{"compound": "BrNbSe", "space_group": "C2/m", "method": "r2SCAN+D4", "average in-plane m_e* [m₀]": 0.85}
{"compound": "F2Rb", "space_group": "C2/m", "method": "DD-r2SCANH with spin-orbit coupling", "DD-r²SCANH E_g(min. direct) − E_g(fundamental) [eV]": 0.04}
{"compound": "BiKRb2", "space_group": "P6_3/mmc", "method": "r2SCAN+rVV10", "theoretical density [g/cm^3]": 3.64, "ΔE vs. competing phases [meV/atom]": 1, "cohesive energy of the solid [eV/atom]": 1.78}
{"compound": "Cs3Pt2Ge2Cl", "space_group": "Cmcm", "method": "r2SCAN+rVV10", "formation energy per atom [eV/atom]": -0.87}
{"compound": "PtO2 (platinic oxide)", "space_group": "Fd-3m", "method": "r²SCAN", "atomic volume [Å³ per atom]": 13.9}
{"compound": "B2O12W3", "space_group": "P1", "method": "GGA-PBEsol", "computed E_g [eV]": 2.27}
{"compound": "BS3Tb", "space_group": "Pna2_1", "method": "r²SCAN", "remark": "4f moments left out", "magnetic moment [Bohr magnetons per atom]": 0.00}
{"compound": "anti-Ruddlesden-Popper Ba4OSb2", "method": "G₀W₀@r2SCAN (with r2SCAN's spin-orbit coupling added)", "computed G0W0+SOC direct band gap [eV]": 1.37, "computed difference between the direct and fundamental band gaps (G0W0+SOC) [eV]": 0.00}
{"compound": "Bi2MoZr6", "space_group": "P-62m", "method": "r²SCAN", "formation energy per atom [eV/atom]": -0.29}
{"compound": "Br2ClK", "space_group": "P4/mmm", "system": "gap: HSE06, wavelength: 589, thickness: 500", "method": "r2SCAN+rVV10", "computed Kane energy at the minimum direct band gap [eV]": 0.01}
{"compound": "Na5Sb2", "space_group": "R-3m", "method": "r²SCAN", "theoretical density [g/cm^3]": 2.92, "ΔE vs. competing phases [meV/atom]": 69, "cohesive energy of the solid [eV/atom]": 1.99, "density of states at the Fermi energy [per eV per atom]": 0.72}
{"compound": "Li3SiZn", "space_group": "R3m", "method": "r²SCAN", "atomic volume [Å³ per atom]": 14.0}
{"compound": "Be2GeTa2", "space_group": "P4/mbm", "method": "r²SCAN", "magnetic moment [Bohr magnetons per atom]": 0.00}
{"compound": "LuWSe2Br3", "space_group": "P-3", "method": "r2SCAN+rVV10", "theoretical density [g/cm^3]": 6.62, "ΔE vs. competing phases [meV/atom]": 12, "cohesive energy of the solid [eV/atom]": 4.69}
{"compound": "B2CsOs2", "space_group": "I4/mmm", "method": "r²SCAN", "computed E_g [eV]": 0.00}
{"compound": "N3OTi4", "space_group": "R-3m", "method": "r²SCAN", "magnetic moment [Bohr magnetons per atom]": 0.00}